DFT results

formula; system; functional; remark; ΔEB(O 1s, initial state) with respect to the pristine-film O average [eV]; O 1s BE shift (initial state only, same atom, defective minus pristine) [eV]
melt-quenched amorphous InGaZnO4 (quench rate 270 K/ps); "O atom (bonded to 1 Ga and 2 Zn; to 1 Ga and 3 Zn without the defect; 3.12 Å from the defect) at an O vacancy holding one H (charge -1; as H on metal; the missing O was bonded to 2 In and 1 Ga; nearest metals Zn at 1.5 Å, In at 1.9 Å, Zn at 2.1 Å, Zn at 2.6 Å and Ga at 3.0 Å)"; r²SCAN; "not checked against measurements; a learned potential made the glass; metals trap two of the electrons, and in HSE06 such forms are almost never as stable as charge +1; includes a lasting rearrangement of the glass; without the cell's charged background, about 0.2 eV higher per unit of positive charge; with the core hole its sign may differ"; -0.24; -0.42
amorphous In-Ga-Zn-O (In:Ga:Zn = 4:1:1); "O atom (bonded to 2 In and 1 Ga; 3.59 Å from the defect) at interstitial H (charge -1; as a hydroxyl; nearest metals Ga at 2.3 Å, In at 2.4 Å, In at 2.6 Å, Zn at 2.7 Å and In at 2.7 Å)"; r²SCAN; "not checked against measurements; a learned potential made the glass; metals trap two of the electrons, and in HSE06 such forms are almost never as stable as charge +1; without the cell's charged background, about 0.2 eV higher per unit of positive charge; with the core hole its sign may differ"; -0.07; 0.03
amorphous In-Ga-Zn-O (In:Ga:Zn = 1:1:4); "O atom (bonded to 1 Ga and 3 Zn; 3.03 Å from the defect) at interstitial H (charge +1; as a hydroxyl; nearest metals Zn at 2.4 Å, Ga at 2.5 Å, Zn at 2.7 Å, Zn at 2.7 Å and Zn at 2.7 Å)"; r²SCAN; "not checked against measurements; a learned potential made the glass; includes a lasting rearrangement of the glass; without the cell's charged background, about 0.2 eV higher per unit of positive charge; with the core hole its sign may differ"; 0.52; -0.12
amorphous In-Ga-Zn-O (In:Ga:Zn = 3:1:2); "O atom (bonded to 1 In, 1 Ga and 1 Zn; 3.65 Å from the defect) at interstitial H (charge -1; as a hydroxyl; nearest metals Zn at 2.3 Å, Ga at 2.4 Å, Zn at 2.7 Å, In at 2.8 Å and Ga at 2.8 Å)"; r²SCAN; "not checked against measurements; a learned potential made the glass; it may ionize in a larger cell; metals trap two of the electrons, and in HSE06 such forms are almost never as stable as charge +1; includes a lasting rearrangement of the glass; without the cell's charged background, about 0.2 eV higher per unit of positive charge; with the core hole its sign may differ"; -0.30; 0.00
amorphous In-Ga-Zn-O (In:Ga:Zn = 1:1:2); "O atom (bonded to 1 In, 1 Ga and 2 Zn; 2.46 Å from the defect) at interstitial H (charge +1; as a hydroxyl; nearest metals Zn at 2.3 Å, In at 2.6 Å, In at 2.8 Å, Ga at 2.8 Å and Zn at 3.3 Å)"; r²SCAN; "not checked against measurements; a learned potential made the glass; without the cell's charged background, about 0.2 eV higher per unit of positive charge; with the core hole its sign may differ"; 0.37; 0.10
amorphous In-Ga-Zn-O (In:Ga:Zn = 3:1:1); "O atom (bonded to 2 In and 1 Ga; to 3 In and 1 Ga without the defect; 2.03 Å from the defect) at an O vacancy (charge +2; the missing O was bonded to 2 In and 1 Ga; nearest metals Ga at 1.9 Å, In at 2.2 Å, In at 2.2 Å, In at 3.4 Å and In at 3.8 Å)"; r²SCAN; "not checked against measurements; a learned potential made the glass; includes a lasting rearrangement of the glass; without the cell's charged background, about 0.2 eV higher per unit of positive charge; with the core hole its sign may differ"; 0.43; 0.52
amorphous gallium zinc oxide with an atomic Ga:Zn ratio of 2:1; "O atom (bonded to 2 Ga and 1 Zn; to 3 Ga and 1 Zn without the defect; 1.91 Å from the defect) at an O vacancy (charge +2; the missing O was bonded to 1 Ga and 2 Zn; nearest metals Ga at 1.9 Å, Zn at 2.9 Å, Ga at 2.9 Å, Zn at 3.0 Å and Zn at 3.1 Å)"; r²SCAN; "not checked against measurements; a learned potential made the glass; without the cell's charged background, about 0.2 eV higher per unit of positive charge; with the core hole its sign may differ"; -0.38; 0.11
amorphous indium zinc oxide with an atomic In:Zn ratio of 1:5; "O atom (bonded to 2 In and 2 Zn; 2.74 Å from the defect) at an O vacancy (charge +2; the missing O was bonded to 3 In and 2 Zn; nearest metals In at 2.5 Å, In at 2.5 Å, Zn at 2.5 Å, In at 2.6 Å and Zn at 2.7 Å)"; r²SCAN; "not checked against measurements; a learned potential made the glass; without the cell's charged background, about 0.2 eV higher per unit of positive charge; with the core hole its sign may differ"; 0.04; 0.38
amorphous In-Ga-Zn-O (In:Ga:Zn = 1:3:6); "O atom (bonded to 2 Ga; 3.77 Å from the defect) at an O vacancy holding one H (charge +1; as H on metal; the missing O was bonded to 2 Ga and 1 Zn; nearest metals Ga at 1.8 Å, Zn at 2.3 Å, Ga at 2.3 Å, Zn at 3.1 Å and Ga at 3.1 Å)"; r²SCAN; "not checked against measurements; a learned potential made the glass; without the cell's charged background, about 0.2 eV higher per unit of positive charge; with the core hole its sign may differ"; -0.36; 0.33
amorphous In-Ga-Zn oxide (In:Ga:Zn = 4:2:3); "O atom (bonded to 1 In and 2 Zn; to 1 In and 3 Zn without the defect; 2.95 Å from the defect) at an O vacancy (charge 0; the missing O was bonded to 3 In and 1 Zn; nearest metals In at 1.9 Å, In at 2.2 Å, Zn at 2.3 Å, In at 2.3 Å and Zn at 3.2 Å)"; r²SCAN; "not checked against measurements; a learned potential made the glass; it may ionize in a larger cell; with the core hole its sign may differ"; -0.45; 0.08
amorphous gallium zinc oxide with an atomic Ga:Zn ratio of 1:2; "O atom (bonded to 2 Ga and 2 Zn; 3.21 Å from the defect) at an O vacancy (charge +2; the missing O was bonded to 2 Ga and 2 Zn; nearest metals Ga at 2.1 Å, Zn at 2.4 Å, Zn at 2.8 Å, Ga at 3.0 Å and Zn at 3.4 Å)"; r²SCAN; "not checked against measurements; a learned potential made the glass; includes a lasting rearrangement of the glass; without the cell's charged background, about 0.2 eV higher per unit of positive charge; with the core hole its sign may differ"; 0.91; 0.04
amorphous In-Zn oxide (In:Zn = 1:3); "O atom (bonded to 5 Zn; to 4 Zn without the defect; 2.61 Å from the defect) at interstitial H (charge -1; as H on metal; nearest metals Zn at 1.7 Å, Zn at 1.8 Å, Zn at 2.5 Å, Zn at 2.6 Å and Zn at 3.0 Å)"; r²SCAN; "not checked against measurements; a learned potential made the glass; usually not the lowest form at this charge; includes a lasting rearrangement of the glass; without the cell's charged background, about 0.2 eV higher per unit of positive charge; with the core hole its sign may differ"; -0.22; 0.09